Computed values

Calculations on the (100) surface of TiNbAu (P4/nmm) (8.3 Å film) with LDA yield a mean density of states in a window of roughly ±0.2 eV centred on E_F of 0.980 states/eV per atom.
With rev-vdW-DF2, we obtain for an ultrathin sheet of monoclinic MgWO4 (C2/c) (1 layer) an electron effective mass of 3.13 m0.
Calculations on a neutral copper antisite on the magnesium site (CuMg) in trigonal SrMgCu2Si2 (P-3m1) (24-atom cell, from the pure elements) with HSE06 (remark: doubtful: it includes the strain energy of another functional's geometry) yield a ΔE_f of 0.72 eV.
Calculations on an ultrathin sheet of PdSeO3 with MS-PBEl yield an EA of 4.04 eV.
With HSE06, we obtain for the (010) surface of Pd4Au3 (Immm) (9.9 Å film) a work function φ of 5.17 eV.
Calculations on the (100) surface of tetragonal Ti2Ir (I4/mmm) (4.6 Å film) with LDA yield a work function φ of 3.59 eV.
Calculations on a neutral Ge interstitial in Sn3GeO8 (Cm) (36-atom cell) with LDA (remark: doubtful: a label or description may not fit the structure that was computed) yield a total spin moment per cell of 0.000 μB and a largest on-site spin moment of 0.000 μB.
With PBEsol, we obtain for monoclinic Mg4Ti2SiGeN8 (Pm) an atomic volume of 11.8 Å3/atom.
With PET-OMAD-S (machine-learned potential), we obtain for tetragonal BaPdAlSi2 (I-4m2) a formation enthalpy of -0.56 eV atom⁻¹.
Calculations on the (110) surface of tetragonal Zr4CrZn3 (P4/mmm) (6.9 Å film) with LDA (remark: doubtful: it includes the strain energy of another functional's geometry) yield a surface energy σ of 2.17 J m⁻².
With HSE06, we obtain for the (10-10) surface of Zr2Ga (P63/mmc) (12.5 Å film) a work function φ of 3.72 eV.
Calculations on monoclinic Pb3S2Te (C2/c) with HSE06 yield a computed VBM–CBM gap of 0.96 eV.
Calculations on rhombohedral Ga2Al2N3P (R3m) with r²SCAN yield a formation enthalpy of -0.79 eV atom⁻¹.
Calculations on orthorhombic Pd2Al (Pnma) with WC yield a mean density of states in a window of roughly ±0.4 eV centred on E_F of 0.365 states/eV per atom.
With PBEsol, we obtain for the (010) surface of monoclinic InGaBP3 (Cm) (3.7 Å film) a computed minimum direct band gap of 1.740 eV.
With HSE12s, we obtain for the (10-10) surface of CoPt2Ni3 (P-3m1) (6.8 Å film) (remark: doubtful: the run may have ended in a false, metastable or unconverged electronic or spin state) a net magnetization of 0.98 μB per atom.